Calculated properties

Crystal & Space group & System & Method & Remark & Dissociative chemisorption energy of CO$_{2}$ with fragments on neighbouring sites at the r²SCAN level [eV] \\
\hline
CaBi$_{6}$S$_{9}$ & P$\bar{3}$1m & (0001) slab & DFT (r2SCAN) & on (0001), nearest to Bi & 0.72 \\